Q: What does r²SCAN + Boltzmann transport give for ordered PtCd₀.₅Zn₀.₅ in P4/mmm, No. 123 (remark: this method missed its lab check)?
A: The phonon-limited resistivity at 673 K (along a) is 8.92 μΩ cm, the phonon-limited resistivity at 673 K (along c) is 6.21 μΩ cm and the phonon-limited resistivity at 673 K (averaged over directions) is 7.79 μΩ cm.

Task: estimate the ωB97M-V//ωB97X-D3(BJ) result for the gas-phase dissociative electron attachment e⁻ + MoCl3(OiPr) → MoCl3⁻ + OiPr (remark: not checked against measurements).
Answer: thermochemical threshold energy at 0 K 0.82 eV